BeCN2 in Pna21, #33
functional: r2SCAN
bulk modulus: 327 GPa

CaBeGe in P4/nmm, #129
functional: r2SCAN
bulk modulus: 61 GPa

Sb2Se2S in Pnma, #62
functional: r²SCAN+rVV10
bulk modulus: 25 GPa

C2ON2 in Pbcn, #60
functional: r2SCAN
bulk modulus: 252 GPa

ScTaCN in P4/mmm, #123
functional: r2SCAN
bulk modulus: 277 GPa

HfTaC2 in R-3m, #166
functional: PBEsol
bulk modulus: 298 GPa

Cu7S3Cl4 in R3, #146
functional: r2SCAN
bulk modulus: 58 GPa

Ti3Bi in Pm-3n, #223
functional: r2SCAN
bulk modulus: 109 GPa